aqueous [MoO2(C2HO4)2(C2H2O4)], distorted octahedral, singlet, ligand bound by 4 carboxyl O, protonated at carboxyl O ×4; ligand, in any protonation state: oxalate; ωB97M-V/SMD//B3LYP-D4 with no outer waters; lowest Wiberg bond order from Mo to the ligand's carboxyl O: 0.19; highest Wiberg bond order from Mo to the ligand's carboxyl O: 0.55; lowest Wiberg bond order from Mo to oxo: 1.84; highest Wiberg bond order from Mo to oxo: 1.87